First-principles data

[PET-OMat-S (machine-learned potential)] Sc₂Ge₂Se₂S₃ (P3m1) (remark: doubtful: it includes the strain energy of another functional's geometry): heat of formation = -1.04 eV/atom